Simulation summary

With r²SCAN, we obtain for the (11-20) surface of SrAuBi (P-6m2) (14.3 Å film) an E_surf of 0.61 J/m2. With GGA-PBEsol, we obtain for a (001) film of Li2CuSn2 (about 10 Å thick, with Ag for the outermost Li) a calculated bandgap of 0.00 eV. With DD-PBE0, we obtain for ordered Na₀.₅Li₀.₅YF₄ (Cmcm, #63) a calculated largest energy gap near the Fermi level of 12.75 eV and a calculated energy gap between occupied and unoccupied states of 12.75 eV. Calculations on the S(P)× defect in NiPS (Pca2₁, #29) (24-atom simulation cell) with BLYP yield a D(E) averaged from about 0.4 eV below to about 0.4 eV above EF of 0.582 states/eV per atom. Calculations on ordered MgS₀.₅Te₀.₅(112̄0) (R3m, #160) (8.5 Å thick film) with HISS+SOC yield an E_vac − E_CBM of 2.90 eV. With r2SCAN+D3(BJ), we obtain for silver chloride (AgCl₄) (C2/m, #12) an average volume per atom of 27.6 Å³/atom. Calculations on LaY₂RhPd₂Sn₃(010) (Amm2, #38) (19.4 Å thick film) with HSE03 (remark: doubtful: it includes the strain energy of another functional's geometry) yield an E_surf of 1.24 J/m2. Calculations on the (001) surface plane of zinc tungstate (ZnWO₄) (P2₁/c, #14) (10.3 Å thick film) with HSE yield a calculated min. direct gap of 3.920 eV. With MACE-MPA-0 (machine-learned potential), we obtain for a neutral In vacancy (site 3 of 7) in In7AlN8 (P3m1) (48-atom cell, from the pure elements) an E_f of 5.18 eV. With r²SCAN, we obtain for the Cᵢ× defect in Ta₂Nb₄C₃N₃ (P3̄m1, #164) (vs. pure elements, 48 atoms/cell) an E_f of 4.44 eV. With rMS-RPBEl, we obtain for the Se(Te) defect (4-fold site) in MoSn₃S₄Te₄ (Cm, #8) (site fraction 1/8) (remark: doubtful: it includes the strain energy of another functional's geometry) a substitution energy of -0.51 eV. With GGA-PBEsol, we obtain for a film, in (101̄1) orientation, of Co-Pt-Ni compound Co₂PtNi₂ (slab thickness of about 9 Å, indexed in the ordered cell, Co atoms nearest the surface replaced with Mn) a D(E) averaged from about 0.2 eV below to about 0.2 eV above EF of 1.242 states/eV per atom, a DOS spin polarization near EF of -64.73 % and a largest local magnetic moment (spin contribution) of 3.718 Bohr magnetons. With r2SCAN+rVV10, we obtain for the F(O) defect (site 2 of 2) in a sheet of molybdenum(VI) dichloride dioxide (MoO₂Cl₂) (site fraction 1/8) a M_tot per cell of 1 Bohr magnetons. Calculations on the (101̄0) surface plane of La-Ag-In compound LaAg₃In₂ (P6₃/mmc, #194) (8.3 Å thick film) with r²SCAN (remark: doubtful) yield a D(E) averaged from about 0.2 eV below to about 0.2 eV above EF of 0.478 states/eV per atom. Calculations on the Nᵢ× defect in ordered In₀.₅Al₀.₅N (Pmn2₁, #31) (32-atom simulation cell) with r²SCAN yield a maximum host-atom displacement of 0.791 Å. Calculations on the Fe(Al) defect in cubic aluminum antimonide (site fraction 1/27) with r2SCAN+rVV10 (remark: doubtful) yield a substitution energy of 1.89 eV. Calculations on the In(Al) defect (site 2 of 3) in Ti-Cu-Al compound Ti₂Cu₃Al₃ (Pmmm, #47) (site fraction 1/12) with r²SCAN yield a D(E) averaged from about 0.4 eV below to about 0.4 eV above EF of 0.693 states/eV per atom. Calculations on lanthanum yttrium arsenide (LaY₅As₆) (C2/m, #12) with SevenNet-0 (machine-learned potential) yield a K0 of 71 GPa. Calculations on the Ge(Al) defect (site 2 of 8) in Zr-Nb-Al compound Zr₃NbAl₁₂ (P4mm, #99) (site fraction 1/24) with BEEF-vdW yield a D(E) averaged from about 0.4 eV below to about 0.4 eV above EF of 0.334 states/eV per atom. With PET-OMat-S (machine-learned potential), we obtain for titanium nickel silicide (TiNi₂Si₆) (P3̄m1, #164) an average volume per atom of 14.4 Å³/atom. With PET-OMat-S (machine-learned potential), we obtain for calcium platinum arsenide (Ca₂PtAs₂) (C2/m, #12) an average volume per atom of 23.1 Å³/atom. With HSE, we obtain for Ag₂SiTe₃ (P2₁/c, #14) a calculated min. direct gap of 1.348 eV. With r²SCAN, we obtain for wurtz-stannite Ag₂ZnSiS₄ a ΔHf of -0.61 eV atom⁻¹. With HSE, we obtain for BaTeSe₂ (P4mm, #99) a calculated bandgap of 0.00 eV. With PBEsol+DMFT, we obtain for the Cr-Rh-Ni compound CrRhNi₆ (P6̄m2, #187) a largest long-lived d-shell local moment in the paramagnetic state of 2.764 Bohr magnetons and a largest equal-time local magnetic moment of any d shell of 3.256 Bohr magnetons. Calculations on the N(O) defect (site 2 of 3) in strontium copper oxide (Sr₃Cu₂O₅) (Immm, #71) (site fraction 1/25) with r²SCAN yield a lattice parameter a of 3.500 Å, a lattice parameter b of 3.928 Å, a lattice parameter c of 20.34 Å, a mean distance between the dopant and the closest atom of 1.872 Å and a change in average atomic volume of 0.288 %. With DFT-LDA, we obtain for a two-dimensional structure of Ta₂W₃S₈Se₂ (Cm, #8) (1L nanosheet) (remark: doubtful: it includes the strain energy of another functional's geometry) a ΔHf of -0.96 eV atom⁻¹. With DFT-LDA, we obtain for the Ba-Pd-Cu compound Ba₃Pd₃Cu (C2/m, #12) (remark: doubtful: it includes the strain energy of another functional's geometry) a ΔHf of -0.40 eV atom⁻¹. With MACE-MPA-0 (machine-learned potential), we obtain for the Pb(Bi) defect in Pd-Cu-Bi compound Pd₉CuBi₂ (P4/mmm, #123) (site fraction 1/4) a substitution energy of 0.00 eV. With HSE, we obtain for the (100) surface plane of calcium iridium gallium silicide (CaIr₂GaSi) (P4/nmm, #129) (8.2 Å thick film) a work function Φ of 4.12 eV. With r²SCAN, we obtain for yttrium zirconium nitride (Y₅Zr₃N₈) (R3̄m, #166) a D(E) averaged from about 0.4 eV below to about 0.4 eV above EF of 0.206 states/eV per atom. Calculations on Mg4STe3 (Pmn21) with HSE yield a calculated largest energy gap near the Fermi level of 3.302 eV and a calculated energy gap between occupied and unoccupied states of 3.302 eV.